Crystal  Symmetry  System  Theory  Remark  Result
hydroxylated wurtzite ZnO(0001), with 5.6 bridging OH per nm²  -  band of the bend of OH bonded to three Zn (the lower in wavenumber of 2 such; one mode per cell) at the reacting site after the step O-H* + SiMe3(NMe2) → O-SiMe3* + HNMe2, 1.1 nm² cell  r2SCAN+rVV10  such values missed their lab check in r2SCAN+rVV10; the slab has an unscreened polarization field; the product may have lower forms  harmonic normal-mode frequency 519 1/cm; harmonic frequency with H replaced by D 402 1/cm
H atom loss from gas-phase SiH₂=NH to form SiHNH  -  parent molecule: silanimine  CCSD(T)//ωB97X-D3(BJ)  not checked against measurements  BDE at 0 K 3.42 eV
N on O's site in amorphous In-Ga-Zn oxide (In:Ga:Zn = 4:1:1)  -  at an O site originally bonded to Ga at 2.00 Å, Zn at 2.07 Å, In at 2.27 Å, In at 2.30 Å, Fermi level at the conduction band minimum, against ½N2 and ½O2  DD-PBE0  a learned potential made the glass; not checked against measurements, and a related check on crystals missed; one site in one model  formation energy in charge state +1 5.23 eV; formation energy in charge state -1 4.15 eV
HF-induced Si–H bond breaking in the silicon model cluster SiH(SiH₃)₂–H in water  -  associative attack at 1 molar etchant, with 3 more water molecules included explicitly  DLPNO-CCSD(T)/CBS//B3LYP-D4 plus ωB97M-V/SMD solvation  this method missed its lab check  ΔG‡ at 25 °C (maximum rise in G from the reactants or any prior minimum) 101.8 kJ/mol; log10(k_Eyring/s⁻¹) per bond at 25 °C with 1 mol/L etchant -5.0
amorphous InGaZnO₄ with a low mass density of 5.53 g cm⁻³  -  O atom (neighbours Zn at 1.94 Å (which has 3 O), In at 2.07 Å (6 O), In at 2.10 Å (5 O); 2.61 Å from the defect) at interstitial H (charge -1; as H on metal; nearest metals Zn at 1.8 Å, In at 1.9 Å, Zn at 2.5 Å, Ga at 2.8 Å and In at 3.1 Å)  r²SCAN  such values missed their lab check; a learned potential made the glass; usually not the lowest form at this charge  ¹⁷O quadrupole coupling C_Q (eQV_zz/h) 4.54 MHz; EFG asymmetry parameter η 0.21
clean Si(001)-2×1  -  band of the wag of H bonded to two Si (mixed with the rock of SiH2 bonded to Ge and Si; wag of SiH2 bonded to Si; one mode per cell) at the reacting site after the step Si2H6(g) → Si2H5* + H* (at the two atoms of one dimer (bare Si and bare Ge)), 2.4 nm² cell  r2SCAN+rVV10  the product may have lower forms  portion of the band attributable to the stated motion 27 %
α-NbPd₃  -  (001)-oriented single crystal, current direction [100], completely diffuse boundary scattering at the surfaces  r2SCAN + a Boltzmann size-effect model  not checked against measurements; its bulk resistivity comes from a calculation that missed its lab check  electrical resistivity as a 5 nm thin film at 295 K 21.7 μΩ-cm; electrical resistivity as a 10 nm thin film at 295 K 16.8 μΩ-cm; electrical resistivity as a 20 nm thin film at 295 K 14.0 μΩ-cm
monoclinic HfO₂  -  carbon dopant on an oxygen site (C_{O}), charge -1, spin 1/2, on the O site with 4 Hf at a mean 2.20 Å, about C1 symmetry, nucleus: O with 4 Hf at 2.15 to 2.22 Å, 2.69 Å from the atom with the most spin  r2SCAN on HSE06 geometries  this charge is never the stable one  nuclear quadrupole coupling constant of ¹⁷O -0.71 MHz; spin density integrated over the atom's Voronoi cell 0.032 electrons
amorphous SiO2 with 4.1 OH per nm²  -  triethylaluminium adsorbed on a full inhibitor layer of (dimethylamino)trimethylsilane (bound by SiMe3(NMe2) + H* → SiC3H9* + C2H7N; 2.8 per nm²), less one molecule per cell,, 1.45 nm² cell  transition-state theory on rev-vdW-DF2//r2SCAN+rVV10  not checked against measurements; one patch of a glass that a learned potential made; the slab has a lower form; with estimated vibrations  E_a(molecular desorption, 250 °C) in the Arrhenius rate law 0.84 eV; log10[k_des,mol (s⁻¹)] at 150 °C 9.4; log10[k_des,mol (s⁻¹)] at 250 °C 11.4; log10[k_des,mol (s⁻¹)] at 350 °C 12.6
pseudomorphic V on monolayer h-BN  -  -  rev-vdW-DF2  the same calculation in r2SCAN+rVV10 missed its lab check on wetting  layer 1 addition energy per atom, relative to the equilibrium bulk metal (negative: wets) 1.34 eV; film growth energy per atom for monolayer 2, referenced to the relaxed bulk metal 0.40 eV; film growth energy per atom for monolayer 3, referenced to the relaxed bulk metal 0.23 eV; change in surface energy on adding the first monolayer, relative to the bulk metal 3.93 J/m²
Mo(110) with adsorbed cyclo-CCHCHCHCH  -  -  rev-vdW-DF2  this method missed its lab check  formation energy ΔE_f with respect to gaseous CH₄ and H₂ 3.90 eV
e + RuOF₃ → F + RuOF₂+ + 2e (dissociative ionization, gas phase)  -  -  ωB97M-V//ωB97X-D3(BJ)  not checked against measurements; a ground state's spin is unsure  thermochemical reaction threshold ΔE(0 K) 13.80 eV
polar orthorhombic (Pca21) HfO2 with Sr on 3.12% of the cation sites and compensating vacancies on 1.56% of the O sites  -  stress-free, one quasi-random Hf31SrO63 cell  LDA  not checked against measurements  VRH bulk modulus 226 GPa; G_H 112 GPa
HfSi  Pnma  interstitial O  r²SCAN  not checked against measurements  defect formation energy relative to the lowest-energy O site at the Hf-rich limit where a native defect becomes spontaneous 2.61 eV; defect formation energy relative to the lowest-energy O site at the Si-rich limit where a native defect becomes spontaneous 0.27 eV; formation energy relative to the most stable O site, at the midpoint of the chemical potential range 0.64 eV
ordered Hf₀.₅Zr₀.₅O₂  Pc  oxygen-site vacancy (V_{O}), polar orthorhombic phase, Hf and Zr in alternate (001) planes, charge -1, spin 1/2, on the O site with 2 Hf and 2 Zr at a mean 2.19 Å, about C1 symmetry, nucleus: Hf with 7 O at 2.04 to 2.23 Å, 3.93 Å from the atom with the most spin  r2SCAN on HSE06 geometries  hardly checked against measurements for such a metal; the isotropic part lacks core polarization  isotropic hyperfine coupling constant of ¹⁷⁷Hf 7.28 MHz; axial part (A∥ − A_iso)/2 of the ¹⁷⁷Hf hyperfine tensor 0.33 MHz
reaction GaCl₂(PH₃)(g) + e⁻ → GaCl(PH₃)⁻(g) + Cl(g)  -  -  r2SCAN-D4//ωB97X-D3(BJ)  not checked against measurements  thermochemical reaction threshold ΔE(0 K) 2.26 eV
bond cleavage in N₂* to give 2 N* at the tetragonal MoSi₂(112) surface terminated by Si atoms  -  -  rev-vdW-DF2  the surface itself rearranges  r‡(N–N), breaking bond 1.85 Å; transition-state imaginary-mode wavenumber with immobile slab atoms, sign dropped 428 1/cm; q_ads(TS), net Bader charge -2.71 e; ZPE(TS) − ZPE(reactant state) -0.02 eV
alpha-Al₂O₃  R3̄c  sodium dopant on an aluminum site (Na_{Al}), charge state -2  PBEsol  -  smallest eigenvalue of the on-site force-constant matrix of Na 8.6 eV/Å²; on-site IFC of Na (intermediate axis) 14.3 eV/Å²; largest eigenvalue of the on-site force-constant matrix of Na 14.3 eV/Å²
Pca2_1 ZrO₂ (101) slab in vacuum (8 cation layers)  -  polar axis c, with 1 × (O²⁻ added on the positive face and O²⁻ taken off on the negative face) per 37 Å² cell  HSE06 on r2SCAN+rVV10 geometries  not checked against measurements; the k-mesh can miss a band edge  ionization potential (IP) on the positive-polarization side 7.16 eV; ionisation energy at the polarisation's negative face 5.83 eV; electron affinity χ of the positively poled surface 2.73 eV; electron affinity (negative polarization face) 1.39 eV; calculated E_g (counting any surface states) 4.4 eV
amorphous oxide of Ga and Zn in the atomic ratio 5:1  -  metal atom (of those within 4 Å) whose 1s level changes most at interstitial H (charge +1)  r2SCAN ΔSCF  not checked against measurements; a learned potential made the glass; some sites include a lasting rearrangement of the glass  site-to-site variation (1σ) in the Ga 2p core-level shift across the 4 sites where the atom in question is Ga 0.27 eV; site-to-site variation (1σ) in the Zn 2p core-level shift across the 4 sites where the atom in question is Zn 0.71 eV
monoclinic (P21/c) Hf0.5Zr0.5O2 with Y on 12.5% of the cation sites and W on 6.25% of the cation sites  -  stress-free, one quasi-random Hf13Zr13Y4W2O64 cell  r²SCAN  not checked against measurements  pseudocubic short-axis length 5.163 Å; intermediate pseudocubic lattice constant 5.222 Å; longest pseudocubic lattice constant 5.334 Å
gas-phase reaction NbF5(NCMe) → NbF5 + MeCN  -  NCMe: acetonitrile  a collision-limit estimate on CCSD(T)//PBE0-D3(BJ)  not checked against measurements  log10 of an upper bound on the high-pressure rate constant in s⁻¹ at 200 °C 8.2; log10 of an upper bound on the high-pressure rate constant in s⁻¹ at 300 °C 9.8; log10 of an upper bound on the high-pressure rate constant in s⁻¹ at 400 °C 11.0
amorphous 1:2:1 indium-gallium-zinc oxide  -  O atom (bonded to 1 In, 2 Ga and 1 Zn; to 1 In and 2 Ga without the defect; 3.95 Å from the defect) at an O vacancy holding one H (charge +1; as H on metal; the missing O was bonded to 1 In, 1 Ga and 1 Zn; nearest metals Ga at 1.7 Å, Zn at 1.9 Å, In at 2.9 Å, Zn at 3.5 Å and Ga at 3.5 Å)  HSE06 on r2SCAN geometries  such values missed their lab check; a learned potential made the glass; includes a lasting rearrangement of the glass  ¹⁷O quadrupole coupling C_Q (eQV_zz/h) 4.40 MHz
polar orthorhombic (Pca21) Hf₀.₅Zr₀.₅O₂ with Gd on 6.25% of the cation sites and compensating vacancies on 1.56% of the O sites  -  (111)-oriented film at -1% biaxial strain, single Hf₁₅Zr₁₅Gd₂O₆₃ special quasirandom structure  r2SCAN+rVV10  not checked against measurements  a-axis length 5.240 Å; b 5.043 Å; c-axis length 5.087 Å
hydroxylated hexagonal La₂O₃(0001) surface with 10.0 OH/nm²  -  band of the bend of OH bonded to two La (the higher in wavenumber of 2 such; one mode per cell), 1.2 nm² supercell  PBEsol  such values missed their lab check in r2SCAN+rVV10; one of several forms of this termination  harmonic normal-mode frequency 802 1/cm
the reaction Si(CH3)2(N(C(CH3)(NCH(CH3)2))(CH(CH3)2))* → iPr-amd* + Si(CH3)2* on Cu(111)  -  iPr-amd: N,N'-diisopropylacetamidinate  optB88-vdW//rev-vdW-DF2  the same calculation in rev-vdW-DF2 missed its lab check  reaction barrier measured from the adsorbed reactant 0.71 eV
hydrogen–osmium neutral-atom pair in isolation  -  lowest-energy state found, μ > 0 for Os(δ+) polarity  scalar-relativistic r2SCAN  -  electric dipole moment μ(r = 0.7 Å) 0.61 D; electric dipole moment μ(r = 0.8 Å) 0.49 D; electric dipole moment μ(r = 0.9 Å) 0.69 D; electric dipole moment μ(r = 1 Å) 0.87 D; electric dipole moment μ(r = 1.1 Å) 1.02 D; electric dipole moment μ(r = 1.2 Å) 1.00 D
amorphous In2O3  -  In atom (bonded to 5 O; to 6 O without the defect; 2.47 Å from the defect) at an O vacancy holding one H (charge -1; as H on metal; the missing O was bonded to 3 In; nearest metals In at 2.1 Å, In at 2.4 Å, In at 2.5 Å, In at 3.2 Å and In at 3.6 Å)  r²SCAN  such values missed their lab check, which had only other elements; a learned potential made the glass; it may ionize in a larger cell; metals trap two of the electrons, and in HSE06 such forms are almost never as stable as charge +1; includes a lasting rearrangement of the glass; the sign means little, as η is near 1  ¹¹⁵In nuclear quadrupole coupling constant (C_Q) -233 MHz; EFG asymmetry parameter η 0.95
amorphous oxide of Ga and Zn in the atomic ratio 1:1  -  O atom (neighbours Ga at 1.81 Å (which has 4 O), Zn at 1.99 Å (4 O), Zn at 2.01 Å (3 O); 2.86 Å from the defect) at an O vacancy holding one H (charge 0; as H on metal; the missing O was bonded to 1 Ga and 3 Zn; nearest metals Ga at 1.9 Å, Zn at 2.4 Å, Zn at 2.6 Å, Ga at 2.8 Å and Zn at 2.9 Å)  LAK on r2SCAN geometries  a learned potential made the glass; this form is never the stable one in HSE06  local s spin magnetization inside the PAW sphere 0.005 electrons; l = 1 projected spin population in the atom's PAW augmentation sphere 0.068 electrons
reaction Ru(Me-amd)2(CO)2(g) + 1/2 SiH(CH3)3(g) → Ru(s) + 1/2 Si(CH3)3(N(C(CH3)(NCH3))(CH3))(g) + 2 CH3NHCHCH2(g) + 2 CO(g) + 1/2 N2(g)  -  Me-amd: N,N'-dimethylacetamidinate  optB88-vdW//rev-vdW-DF2  this method missed its lab check, putting depositions too far uphill  reaction energy (electronic) 2.57 eV; Gibbs free energy of reaction at 200 °C and 1 bar partial pressure of each gas -0.05 eV; Gibbs free energy of reaction at 300 °C and 1 bar partial pressure of each gas -0.56 eV; Gibbs free energy of reaction at 400 °C and 1 bar partial pressure of each gas -1.06 eV
rock-salt ZrN  Fm-3m  (001) top surface, current along [110], single crystal with fully diffuse surfaces  r2SCAN + a Boltzmann size-effect model  not checked against measurements; its bulk resistivity comes from a calculation that missed its lab check; the phonons aren't converged  line resistivity at 295 K (5 nm CD, aspect ratio 1) 27.3 μΩ-cm; line resistivity at 295 K (10 nm CD, aspect ratio 1) 20.4 μΩ-cm; line resistivity at 295 K (20 nm CD, aspect ratio 1) 17.1 μΩ-cm
the reaction TaCp(CO)4* → TaCp(CO)3* + CO* on Al-terminated Al3Ta(110)  -  -  RPBE//rev-vdW-DF2  the reactant is unbound in this method, so this means little  reaction barrier measured from the adsorbed reactant 0.24 eV